Calculated properties

La<sub>2</sub>Ru<sub>4</sub>ZnGe<sub>3</sub> (P-4m2)
functional: HSE06
remark: doubtful: it includes the strain energy of another functional's geometry
formation enthalpy: -0.60 eV atom⁻¹

NaAlPH (P6<sub>3</sub>mc)
functional: r²SCAN
formation enthalpy: -0.60 eV atom⁻¹